Simulation summary

With HSE06 on r2SCAN geometries, we obtain for an In atom (bonded to 6 O at 2.12 to 2.33 Å) in amorphous 3:1:1 indium-gallium-zinc oxide (sample 1, generated by quenching, no defect introduced) (remark: such values missed their lab check, which had only other elements; a learned potential made the glass) a C_Q (e²qQ/h) of ¹¹⁵In of 124 MHz.

With r2SCAN+rVV10 on r2SCAN geometries, we obtain for an extra Ca atom in organosilicate glass (SiCOH) with CH2 as a quarter of its bridges (Fermi level at mid-gap) (remark: not checked against measurements; the glass is a bond-switching model) a charge state with the lowest formation energy of 2 e.

Calculations on the reaction MoO(C6H6)* → Mo(C6H6)* + O* on Mo(110) precovered with 10.7 O per nm² (1.12 nm² cell) with rev-vdW-DF2 (remark: this method missed its lab check on clean surfaces' barriers; the layer rearranges into a higher form than its reference, and a lower one may exist; the layer has a lower arrangement that the search missed; the barrier may be far too high, as the path may not begin at the reactant's lowest pose; only an estimate, as no saddle converged) yield a transition-state energy relative to the adsorbed reactant of 1.66 eV.

Calculations on the Hf vacancy on the Al/Hf-terminated (111) surface of CrB-type HfAl (unreconstructed, termination with the lowest surface energy) with DFT (PBEsol) (remark: the same calculation in r2SCAN missed its lab check on pure metals' adatoms; its lowest form is Al vacancy plus Al on Hf's site; a lower path may exist) yield a migration energy E<sub>m</sub> for motion across [10-1] of 1.83 eV, a diffusion activation energy normal to [10-1], including the defect formation energy, for the stoichiometric crystal at 300 °C of 2.60 eV and a migration barrier across [10-1] relative to the lowest metastable state on the path of 1.64 eV.